Within DFT (r2SCAN), an O atom (of a hydroxyl; neighbours Ga at 2.00 Å (which has 5 O), In at 2.28 Å (5 O); H at 0.982 Å; 0.98 Å from the defect) at interstitial H (charge +1; as a hydroxyl; nearest metals Ga at 2.4 Å, In at 2.6 Å, Ga at 2.8 Å, Ga at 2.9 Å and Zn at 3.0 Å) in InGaZnO₄ (amorphous) (remark: not checked against measurements; a learned potential made the glass; includes a lasting rearrangement of the glass; without the cell's charged background, about 0.2 eV higher per unit of positive charge; with the core hole its sign may differ) is found to have an initial-state O 1s binding-energy shift (relative to its element's mean in the defect-free film) of 0.13 eV and an initial-state O 1s binding-energy shift (relative to the same atom without the defect) of 0.80 eV.